Simulation summary

When a (20-21) slab of NaSrAs (space group P-62m) is calculated with DFT-r2SCAN, the surface energy γ is 0.71 J m⁻².

When a (210) slab of CaRhP (space group P213) is calculated with DFT-r2SCAN, the surface energy γ is 1.24 J m⁻².

When the (101) surface of AgAlSiTe4 (space group I-4) is calculated with DFT-r2SCAN, the surface energy γ is 0.37 J m⁻².

We ran DFT-r2SCAN on a (131) slab of FePd5 (space group Cmmm) and found that its surface energy γ is 1.58 J m⁻².

When a (211) slab of B3 CaTe is calculated with DFT-r2SCAN, the surface energy γ is 0.51 J m⁻².

When a (40-1) slab of ReGe2 (space group C2/m) is calculated with DFT-r2SCAN, the surface energy γ is 1.62 J m⁻².

We ran r²SCAN+U on a (010) slab of KNiSbO4 (space group Cm) and found that its surface energy γ is 1.20 J m⁻².

When a (110) slab of Mg2CdZnS4 (space group I-42m) is calculated with r²SCAN+rVV10, the surface energy γ is 0.71 J m⁻².

We ran DFT-r2SCAN on a (01-15) slab of CsTe2O6 (space group R-3m) (remark: may be polar) and found that its surface energy γ is 0.73 J m⁻².

When the (100) surface of Ga3AlSb4 (space group P-43m) is calculated with r²SCAN+rVV10, the surface energy γ is 0.86 J m⁻².

When the (111) surface of Cu2TeS (space group P-4m2) is calculated with DFT-r2SCAN, the surface energy γ is 0.47 J m⁻².

When a (112) slab of YMn2Ge2 (space group I4/mmm) is calculated with DFT-r2SCAN, the surface energy γ is 1.25 J m⁻².

We ran DFT-r2SCAN on the (201) surface of LiMn3O6 (space group Cm) and found that its surface energy γ is 0.53 J m⁻².

We ran DFT-r2SCAN on a (012) slab of ScAlO3 perovskite and found that its surface energy γ is 1.86 J m⁻².

When a (201) slab of pyrite-type ZnSe2 is calculated with r²SCAN+rVV10, the surface energy γ is 0.54 J m⁻².

When a (010) slab of Cu2CdSiSe2S2 (space group Pmn21) is calculated with DFT-r2SCAN, the surface energy γ is 0.24 J m⁻².

When a (0001) slab of HoMg2Co9 (space group R-3m) is calculated with DFT-r2SCAN, the surface energy γ is 1.79 J m⁻².

When a (103) slab of Hg-1212 (Ba2CaCu2HgO6) is calculated with DFT-r2SCAN, the surface energy γ is 0.86 J m⁻².

We ran DFT-r2SCAN on a (01-15) slab of Zr2PTe (space group R3m) and found that its surface energy γ is 0.77 J m⁻².

We ran DFT-r2SCAN on a (01-18) slab of Zn2In2O5 (space group R3m) (remark: may be polar) and found that its surface energy γ is 0.98 J m⁻².

We ran r²SCAN+rVV10 on a (102) slab of tetragonal AgGaS2 and found that its surface energy γ is 0.64 J m⁻².

We ran DFT-r2SCAN on the (0001) surface of Li2HfN2 (space group P-3m1) and found that its surface energy γ is 0.52 J m⁻².

We ran r²SCAN+rVV10 on a (0001) slab of Ag2TcCl6 (space group R-3) and found that its surface energy γ is 0.16 J m⁻².

We ran r²SCAN+rVV10 on a (10-1) slab of K2SbAs (space group P21/c) and found that its surface energy γ is 0.30 J m⁻².